{"formula": "4H-SiC", "sg": "P63mc", "case": "Pt on Si's site, on the 2b site with 4 C neighbours at a mean 1.89 Å", "xc": "HSE06", "highest stable charge [e]": 2, "lowest stable charge [e]": -2}